Calculated properties

| Crystal | Symmetry | Case | Functional | Cd-Te bond length (most elongated bond of this type) under a tensile strain of 12.5% [angstrom] | Cd-Te bond length (most elongated bond of this type) under a tensile strain of 15% [angstrom] | Cd-Te bond length (most elongated bond of this type) under a tensile strain of 17.5% [angstrom] | Cd-Te bond length (most elongated bond of this type) under a tensile strain of 20% [angstrom] | Cd-Te bond length (most elongated bond of this type) under a tensile strain of 22.5% [angstrom] | Cd-Te bond length (most elongated bond of this type) under a tensile strain of 23.8% [angstrom] |
|---|---|---|---|---|---|---|---|---|---|
| cubic cadmium(II) telluride (CdTe) | F4̄3m | under uniaxial tension along [110], all other stress components relaxed | r2SCAN meta-GGA | 2.934 | 2.959 | 2.985 | 3.011 | 3.035 | 3.047 |